Calculated properties

compound  symmetry  case  method  average nearest-neighbour interatomic distance [Å]  average Ca-site bond length (2 nearest neighbors) [Å]
CaH4O2BrCl  #8  on the lattice of SrH4O2BrCl  PBEsol  1.442  2.333